Simulation summary

## C1 N2 Ta1 W2 (Amm2)
MACE-MPA-0 (machine-learned potential) results
formation energy per atom: -0.41 eV per atom

## Ba4 O12 Ru1 Sn2 Ti1 (I4/mmm)
PBE results
formation energy per atom: -2.33 eV per atom